DFT results

When Pd3YMg2 [P4/mmm, no. 123] is calculated with r²SCAN+D3(BJ), the density of states within about 0.4 eV of the Fermi energy is 0.402 states/eV per atom.
We ran HSE on a neutral F interstitial in BeCu2GeTe4 [I-4] (40-atom cell, from the pure elements) (remark: doubtful: it includes the strain energy of another functional's geometry) and found that its E_f is -2.2 eV.
When Ga4Zr8B3C [R-3m, no. 166] is calculated with r²SCAN+SOC, the density of states within about 0.4 eV of the Fermi energy is 0.486 states/eV per atom.
We ran HSE on MnCsF4 [P4/n, no. 85] and found that its ΔH_f is -2.9 eV per atom.
When a neutral vacancy on the aluminum sublattice (VAl) in AlSc3Y2N6 [C2, no. 5] (48-atom cell) is calculated with DFT-LDA (remark: doubtful: the moment doesn't fit the electron count, so bands are partly filled on this k-mesh), the net spin magnetisation per cell is 0.757 Bohr magnetons and the largest on-site spin moment is 0.210 Bohr magnetons.
We ran SevenNet-l3i5 (machine-learned potential) on a neutral In vacancy in Au4In [C2/m] (30-atom cell, In-rich) and found that its E_f is 0.9 eV.
We ran DFT-LDA on the (110) surface of VPdAu [I4mm] (7.8 Å film) (remark: doubtful: it includes the strain energy of another functional's geometry) and found that its specific surface energy is 2.3 J m-2.
We ran rVV10 on a neutral tin-on-lead antisite (SnPb) (site 1 of 2) in SnPb4S5 [C2/m, no. 12] (30-atom cell, from the pure elements) and found that its E_f is 0.2 eV.
We ran r²SCAN+rVV10 on tungsten on the zirconium site (WZr) in Co2ZrY [P4/mmm, no. 123] (1 in 8) and found that its density of states within about 0.4 eV of the Fermi energy is 0.484 states/eV per atom, its near-E_F spin polarization is 40.71 %, its net spin magnetisation per cell is 12.79 Bohr magnetons and its largest on-site spin moment is 1.375 Bohr magnetons.
When VNb5 (110) [C2/m, no. 12] (9.2 Å film) is calculated with r²SCAN+SOC (remark: doubtful: it includes the strain energy of another functional's geometry), the specific surface energy is 2.5 J m-2.
We ran r²SCAN on selenium on the sulfur site (SeS) in GaCuMg2S4 [I-42m, no. 121] (1 in 16) and found that its lattice parameter a is 5.512 angstrom, its c-axis lattice parameter is 10.95 angstrom, its average distance from the dopant site to its 4 nearest neighbors is 2.478 angstrom and its ΔV/V (per-atom volumes) is 0.977 %.
When a (001) film of Sc2Y3 (about 8 Å thick ({11-21} on the underlying hexagonal axes), with La for the outermost Sc) is calculated with r²SCAN-L, the density of states within about 0.2 eV of the Fermi energy is 1.731 states/eV per atom.